Computed values

formula & symmetry & case & functional & remark & result \\
\hline
ScHfP₂(10-10) surface & R-3m & 5.3 Å thick layer & HSE & - & N(E) within ~0.2 eV of E_F 0.476 states/eV per atom \\
LaYAgAl & F-43m & - & MS-PBEl & - & N(E) within ~0.2 eV of E_F 0.900 states/eV per atom; average electron speed at the Fermi level 2.374 10⁵ m/s \\
Sr₂IrGe & Amm2 & - & vdW-DF2 & - & N(E) within ~0.2 eV of E_F 0.562 states/eV per atom; average electron speed at the Fermi level 4.033 10⁵ m/s \\
V₃Mo₃Al(010) surface & P-1 & 11.3 Å thick layer & GGA-PBEsol & - & N(E) within ~0.2 eV of E_F 0.854 states/eV per atom \\
Ti₂Co₂Pd & P4/mbm & - & BEEF-vdW & - & N(E) within ~0.2 eV of E_F 0.938 states/eV per atom \\
MnFeNiGa & F-43m & (110) surface, 6.0 Å film & HSE & - & N(E) within ~0.2 eV of E_F 0.293 states/eV per atom; spin polarisation of the electronic states near the Fermi level -11.22 %; maximum site-projected spin moment 4.074 μ_B \\
Ni₅Ga₂Sb(100) surface & I4/mmm & 9.3 Å thick layer & DFT-LDA & doubtful: the average over energy may be far from the value at the Fermi level itself, and can even change the other way & N(E) within ~0.2 eV of E_F 0.642 states/eV per atom \\
1T'-molybdenum ditelluride & - & 2D slab, 2L & mTASK & doubtful: the average over energy may be far from the value at the Fermi level itself, and can even change the other way & N(E) within ~0.2 eV of E_F 0.145 states/eV per atom \\
Hf₆MnZn₅(001) surface & Immm & 13.7 Å thick layer & GGA-PBEsol & - & N(E) within ~0.2 eV of E_F 0.741 states/eV per atom \\
Y₃Co₂Zn(110) surface & P4/mmm & 7.1 Å thick layer & r²SCAN & - & N(E) within ~0.2 eV of E_F 0.805 states/eV per atom; spin polarisation of the electronic states near the Fermi level -6.73 %; maximum site-projected spin moment 1.391 μ_B \\
Ta₆WMo(100) surface & I4/mmm & 11.4 Å thick layer & HSE & doubtful & N(E) within ~0.2 eV of E_F 0.736 states/eV per atom \\
GeSiC & I4₁md & - & r2SCAN+SOC & - & N(E) within ~0.2 eV of E_F 0.093 states/eV per atom \\